Computed values

1. the transition state of the gas-phase oxidative addition Mo(C6H6)(CO)2 + HCl → MoH(C6H6)Cl(CO)2, singlet path: ωB97X-D3(BJ) r_Cl–H (breaking bond) 1.49 Å, order of the breaking chlorine-hydrogen bond from Mayer analysis 0.55, bond-forming Mo···Cl distance 2.57 Å, Mayer bond index for the forming Mo-Cl bond 0.49, bond-forming Mo···H distance 1.86 Å, Mayer bond index for the forming Mo-H bond 0.32